{"formula": "211 MAX phase Ti₂AlC", "case": "-1% [11̄00] uniaxial strain", "xc": "DFT-r2SCAN", "mean transverse normal strain [%]": 0.170}
{"formula": "BaBiSe₂F", "sg": "P4/nmm", "case": "+1% [110] uniaxial strain", "xc": "DFT-HSE06", "mean transverse normal strain [%]": -0.274}
{"formula": "Ca₅Au₄Mg", "sg": "P4/mmm", "case": "-1.2% [001] uniaxial strain", "xc": "DFT-r2SCAN", "mean transverse normal strain [%]": 0.358}
{"formula": "Sc3RuIr2Al3", "sg": "P-62m", "case": "-1.2% uniaxial strain along [0001]", "xc": "DFT-r2SCAN", "mean transverse normal strain [%]": 0.371}
{"formula": "LaCdIn₂Al₄", "sg": "P4/mmm", "case": "-1.5% [110] uniaxial strain", "xc": "DFT-r2SCAN", "mean transverse normal strain [%]": 0.539}
{"formula": "YPd6Sb", "sg": "P4/mmm", "case": "+1.2% uniaxial strain along [001]", "xc": "DFT-r2SCAN", "mean transverse normal strain [%]": -0.429}
{"formula": "DyCu2Si2", "sg": "I4/mmm", "case": "+2% uniaxial strain along [001]", "xc": "DFT-PBEsol", "mean transverse normal strain [%]": -0.702}
{"formula": "RbCuMnTe2", "sg": "I-4m2", "case": "+1.2% uniaxial strain along [001]", "xc": "DFT-HSE06", "mean transverse normal strain [%]": -0.226}